r²SCAN on HSE06 geometries run on 4H-SiC, point defect Co_{i}, 4H polytype, charge 0, spin 1/2, about Cs symmetry, nucleus: C with 4 Si at 1.82 to 1.99 Å and 1 Co at 1.98 Å, 1.98 Å from the atom with the most spin, mean of 2 alike (remark: this charge is never the stable one; in a test radical the isotropic part was over 25% off the all-electron value) finished: isotropic HFCC for ¹³C = 9.61 MHz, dipolar ¹³C hyperfine coupling constant T (A∥ = a_iso + 2T) = 6.97 MHz
r²SCAN on HSE06 geometries run on diamond (C), (Vac_{C} + O_{C}) complex, charge 0, spin 1, about C3v symmetry, nucleus: C with 4 C at 1.49 to 1.55 Å, 1.49 Å from the atom with the most spin, mean of 3 alike (remark: in a test radical the isotropic part was over 25% off the all-electron value) finished: isotropic HFCC for ¹³C = -10.5 MHz, dipolar ¹³C hyperfine coupling constant T (A∥ = a_iso + 2T) = 0.65 MHz